Computed values

Cu(111) + adatom, added Cu atom (originally bonded to 3 Cu), 1.37 nm² supercell; r²SCAN+rVV10; Bader atomic charge of Cu: 0.03 e; shortest Cu–surface bond length: 2.35 Å
rutile titanium dioxide, Ag_{Ti} defect, total magnetization (μB): 0 for q = +1, 1 for q = 0; hybrid DFT (HSE06) (remark: the same atoms are lower as another defect; depends on the cell's size; such values missed their lab check); E_rel (q = +1, from the q = 0 geometry): 0.81 eV; dimensionless Huang–Rhys coupling constant S for the defect relaxing in charge state +1 from its charge 0 geometry: 20; ħΩ (charge +1, +1/0 configuration coordinate): 31 meV; E_rel (q = 0, from the q = +1 geometry): 0.92 eV; dimensionless Huang–Rhys coupling constant S for the defect relaxing in charge state 0 from its charge +1 geometry: 22; ħΩ (charge 0, +1/0 configuration coordinate): 34 meV
bare NiAl(110), surface Al atom (bonded to 6 Ni and 4 Al, and to Co of the adsorbate; level with the adsorbate-free surface's top heavy atom) beside intact adsorbed CoCp(CO)2, coverage 1.08 per nm²; PBEsol ΔSCF on r²SCAN+rVV10 geometries (remark: its lab check passed, but had no case like this); ΔBE(Al 2p3/2) vs. the substrate peak: -0.01 eV
process TaH2Cl(g) + e⁻ → TaHCl(g) + H⁺(g) + 2e⁻; CCSD(T)//ωB97X-D3(BJ) (remark: not checked against measurements; a ground state's spin is unsure); thermochemical onset at 0 K: 16.82 eV
underdense amorphous InGaZnO4 of density 5.24 g/cm³, Ga atom (bonded to 4 O at 1.81 to 1.90 Å), quenched structure 1, no defects; DFT (r2SCAN) (remark: such values missed their lab check; a learned potential made the glass); ⁷¹Ga quadrupolar coupling constant C_Q: 29.1 MHz; quadrupole asymmetry parameter η: 0.31
germanium, Rh_{Ge} defect, total magnetization (μB): 0 for q = +1, 1 for q = 0; HISS (remark: such values missed their lab check); E_rel (q = +1, from the q = 0 geometry): 0.15 eV; dimensionless Huang–Rhys coupling constant S for the defect relaxing in charge state +1 from its charge 0 geometry: 13; ħΩ (charge +1, +1/0 configuration coordinate): 12 meV; E_rel (q = 0, from the q = +1 geometry): 0.13 eV; dimensionless Huang–Rhys coupling constant S for the defect relaxing in charge state 0 from its charge +1 geometry: 11; ħΩ (charge 0, +1/0 configuration coordinate): 11 meV
Pca2₁ Hf0.5Zr0.5O2 with 6.25% C on the cation sites, unstressed, disorder represented by a single Hf15Zr15C2O64 quasirandom cell; DFT (LDA) (remark: not checked against measurements); VRH bulk modulus: 215 GPa; GH: 100 GPa
an isolated pair of neutral Co and Cd atoms, lowest electronic state found, relative to the separate atoms; scalar-relativistic r²SCAN (remark: not checked against measurements; r2SCAN's free Co atom has a configuration that isn't the lowest in CCSD(T)); E_int at R = 1 Å: 144.2 eV; E_int at R = 1.1 Å: 93.73 eV; E_int at R = 1.2 Å: 60.85 eV; E_int at R = 1.3 Å: 39.51 eV; E_int at R = 1.4 Å: 25.84 eV; E_int at R = 1.5 Å: 16.65 eV
MoO2N* → MoO2* + N* on the Mo/N-terminated β-Mo2N(001) surface; rev-vdW-DF2 (remark: this method missed its lab check); forward activation barrier from the adsorbed reactant: 0.87 eV
bulk ZrF4 crystal (C2/c), etch reaction ZrF4(s) + 2 NH3(g) → ZrF2(NH2)2(g) + 2 HF(g); HSE06-D3(BJ)//r²SCAN+rVV10 (remark: only r2SCAN+rVV10 has a lab check's verdict); overall energy of reaction per atom etched: 4.68 eV
zinc telluride, Si_{i} defect; r²SCAN+rVV10; QTAIM charge of the Si atom with the defect in the +2 charge state: 0.40 e; QTAIM charge of the Si atom with the defect in the 0 charge state: 0.11 e; QTAIM charge of the Si atom with the defect in the -1 charge state: -0.05 e; QTAIM charge of the Si atom with the defect in the -2 charge state: -0.06 e
gallium nitride, Ar_{i} defect; hybrid DFT (HSE06) (remark: the carriers may be the host's own; a lower state may be missing; this method missed its lab check); most positive thermodynamically stable charge state: 2 e; lowest stable charge state q: 0.00 e
gaseous Rh(hfac)⁻, anion of: (hexafluoroacetylacetonato)rhodium; ωB97M-V//ωB97X-D3(BJ) (remark: spin-contaminated); ground-state 2S + 1 value: 2
hexagonal indium nitride (P6_3mc, no. 186), (0001) intrinsic stacking fault with ...ABABCACA... stacking, n-type, carrier concentration 10×10²⁰ cm⁻³; HSE06 on r²SCAN geometries (remark: not checked against measurements; the cell has little or no gap); planar fault energy: 86.5 mJ/m²
bare TiN(100) slab, reaction MoCp2H2 → MoH2(C5H5)* + C5H5* (MoCp2H2 = bis(cyclopentadienyl)dihydridomolybdenum) at a full inhibitor layer of bis(dimethylamino)dimethylsilane (bound by SiMe2(NMe2)2 → SiC4H12N* + C2H6N*; 1.1 per nm²), less one molecule per cell,, 1.78 nm² slab cell, gas phase at 10 Pa; transition-state theory on optB88-vdW//r²SCAN+rVV10 (remark: not checked against measurements; a spectator ligand has slipped on or left its metal; an unconfirmed saddle; its electronic state is in doubt; with estimated vibrations); common logarithm of the net per-site reaction rate in s⁻¹ at 150 °C, competition from other reactions ignored: -5.2; common logarithm of the net per-site reaction rate in s⁻¹ at 250 °C, competition from other reactions ignored: -1.7; common logarithm of the net per-site reaction rate in s⁻¹ at 350 °C, competition from other reactions ignored: 0.6
amorphous oxide of Ga and Zn in the atomic ratio 1:1, O vacancy (charge +1; the missing O was bonded to 2 Ga and 1 Zn; nearest metals Ga at 1.8 Å, Zn at 2.0 Å, Ga at 2.7 Å, Ga at 3.5 Å and Ga at 3.6 Å); HSE06 on r²SCAN geometries (remark: not checked against measurements; a learned potential made the glass; this form is never the stable one in HSE06); standard deviation of the complete electron paramagnetic resonance line shape from hyperfine coupling to indium, gallium and hydrogen nuclei: 109.5 mT; root-mean-square width of the entire electron spin resonance spectrum arising from indium, gallium and hydrogen hyperfine interactions (neglecting the nucleus that broadens it most): 1.2 mT; effective fraction of the ~160-atom cell over which the spin is delocalised (participation ratio): 0.024